First-principles data

r2SCAN+rVV10 run on LaZn3As3 (Pnma, #62) finished: bulk modulus = 73 GPa